We ran r2SCAN+rVV10 shifted to the HSE06 gap on triclinic C15H13N3 in P-1 and found that its refractive index at 589 nm (at 15° from a) is 1.63, its refractive index at 589 nm (at 39° from c) is 2.00 and its refractive index at 589 nm (at 51° from c) is 2.16. We ran r2SCAN+rVV10 shifted to the HSE06 gap on TaHTeSe in R3m and found that its refractive index at 589 nm (across c) is 3.92 and its refractive index at 589 nm (along c) is 3.43.